Computed values

Formula  Space group  Method  Remark  Result
ScSbO3  R3m  r²SCAN  signs depend on the cell's orientation  r33 (electronic contribution) -1.43 pm/V; r22 (electronic contribution) -0.62 pm/V; r51 (electronic contribution) -0.77 pm/V; r13 (electronic contribution) -0.69 pm/V
Ca2MgAs2  Cmc21  r2SCAN and r2SCAN+rVV10  signs depend on the cell's orientation  r23 (electronic contribution) 0.69 pm/V; r42 (electronic contribution) 0.70 pm/V; r13 (electronic contribution) -0.32 pm/V; r51 (electronic contribution) -0.33 pm/V; r33 (electronic contribution) 0.35 pm/V